Simulation summary

CuPt₂Co₂ (Imm2), (110)-oriented surface, 8.5 Å thick film / HSE06 (remark: doubtful: the run may have ended in a false, metastable or unconverged electronic or spin state) / magnetic moment: 0.95 μB/atom
Bi₂CdS₄ (C2/m) / r2SCAN / formation energy: -0.55 eV/atom
Hf₂S (P3̄m1), (112̄0)-oriented surface, 10.3 Å thick film / r2SCAN+SOC (remark: doubtful: it includes the strain energy of another functional's geometry) / surface energy: 1.91 J/m2
HfO₂ (C2/m), (110)-oriented surface, 8.9 Å thick film / TM / calculated band gap: 4.46 eV [experiment: bulk HfO2 (phase not stated): band gap 5.8 eV (approximate)]
AgSbS (Pnma), (100)-oriented surface, 6.2 Å thick film / mBEEF (remark: doubtful: it includes the strain energy of another functional's geometry) / surface energy: 0.18 J/m2
ordered Ga₀.₈Al₀.₂P₀.₄Sb₀.₆ (R3m), cadmium on the gallium site (site 3 of 4), substituted fraction x = 1/16 / rMS-RPBEl (remark: doubtful: it includes the strain energy of another functional's geometry) / substitution energy: 0.30 eV
TaHf₂S₄Se₂ (P1̄), antimony on the selenium site, substituted fraction x = 1/8 / r2SCAN / density of states within about 0.4 eV of the Fermi level: 0.256 states/eV per atom
GaZn₄Ba₅ (P4/mmm), (110)-oriented surface, 11.3 Å thick film / LDA / density of states within about 0.2 eV of the Fermi level: 0.749 states/eV per atom
CuPd₂As (Fm3̄m), neutral antisite copper on the arsenic sublattice, 32-atom supercell, referenced to the pure elements / r2SCAN (remark: doubtful) / formation energy: 0.06 eV
HfMnF₆ (Fm3̄m), neutral antisite manganese on the hafnium sublattice, 32-atom supercell, referenced to the pure elements / r2SCAN (remark: doubtful) / formation energy: 7.00 eV
BeSrSbH (P3m1), (112̄0)-oriented surface, 4.2 Å thick film / r2SCAN / surface energy: 0.73 J/m2
CuNaCsP (P2₁/m) / LDA / electron effective mass: 0.21 m_e
Nb₈Ta (Immm) / GFN1-xTB (tight binding) / volume: 18.8 Å³/atom
Co₄AlNiPt₄ (Cmmm) / PBEsol / density of states within about 0.4 eV of the Fermi level: 1.061 states/eV per atom / spin polarisation near the Fermi level: -53.74 % / shear modulus (Hill average): 113.8 GPa / Young's modulus (Hill average): 293.2 GPa / highest zone-centre vibration of the computed cell: 326.3 cm⁻¹ / largest spin moment on one atom: 1.877 μB
CoY₃Te (P2₁/m), (110)-oriented surface, 6.9 Å thick film / vdW-DF2 / density of states within about 0.2 eV of the Fermi level: 1.128 states/eV per atom
PdRu₃Sc₄ (P4/mmm), neutral vacancy on the ruthenium sublattice (site 3 of 3), 32-atom supercell / r2SCAN / mean outward shift of the defect site's first shell of neighbours: 0.005 Å / largest shift of a host atom: 0.024 Å